Computed values

Crystal; Symmetry; Method; Volume [Å³ per atom]
monoclinic Zn15PdSn8O32; C2/m; HSEsol; 11